formula & space group & system & method & remark & result \\
\hline
wurtzite AlN & P63mc & Hf on Al's site next to Zn on Al's site, charge -1, spin 1/2, about Cs symmetry, nucleus: Al with 4 N at 1.89 to 1.93 Å, 2.99 Å from the atom with the most spin, mean of 2 alike & PBEsol on HSE06 geometries & - & quadrupole coupling eQVzz/h of ²⁷Al -1.40 MHz; net spin on the atom (in its Voronoi cell) 0.102 electrons \\
alpha-Al2O3 & R-3c & Ta interstitial, charge -1, spin 1, about C1 symmetry, nucleus: Al with 4 O at 1.81 to 1.91 Å, 2.34 Å from the atom with the most spin & HSE & this charge is never the stable one; the ground state is unsure & quadrupole coupling eQVzz/h of ²⁷Al -16.4 MHz; field-gradient asymmetry η 0.38; net spin on the atom (in its Voronoi cell) 0.049 electrons; net s spin on the atom (in its PAW sphere) -0.006 electrons; net p spin on the atom (in its PAW sphere) 0.001 electrons; net d spin on the atom (in its PAW sphere) 0.009 electrons \\